Calculated properties

r2SCAN predicts that an O vacancy (charge +1; the missing O was bonded to 1 In, 1 Ga and 1 Zn; nearest metals In at 1.8 Å, Zn at 2.0 Å, Ga at 2.8 Å, In at 3.6 Å and Zn at 4.0 Å) in low-density a-InGaZnO4 model with ρ = 4.75 g·cm⁻³ (remark: not checked against measurements; a learned potential made the glass; this form is never the stable one in HSE06) has an rms width of the whole ESR spectrum from In, Ga and H hyperfine coupling of 410.4 mT, an overall ESR hyperfine broadening from In, Ga and H nuclei (standard deviation σ, single dominant nucleus excluded) of 2.3 mT and a fractional spin participation ratio in a supercell of approximately 170 atoms of 0.032.